Q: What does HSE06 hybrid DFT give for Sb substituting for Si (next to 6 Ni and 2 Si) in PtNi3Si4 (space group P21/m) (1 in 16)?
A: The ΔE_sub is 1.23 eV.

Q: What does rev-vdW-DF2 give for a free-standing 2D crystal of ZrSHCl (space group R3m) (N = 2 layers)?
A: The calculated lowest direct band-gap energy E_dir is 0.914 eV.